Simulation summary

## Sc14HfTi in Amm2, neutral Hf interstitial, 32-atom cell, from the pure elements
r2SCAN meta-GGA results
formation energy: 1.74 eV

## GaAl2PSb2(010) surface in Cm, 10.5 Å film
WC results
ionization potential: 5.01 eV

## ScTiPd2 in P4/mmm
r2SCAN meta-GGA results
density of states within about 0.2 eV of the Fermi level: 1.035 states/eV per atom
mean Fermi velocity: 3.435 10⁵ m/s

## Nb2Ru2Al in C2/m
HSE06 hybrid DFT results
volume: 16.1 Å³/atom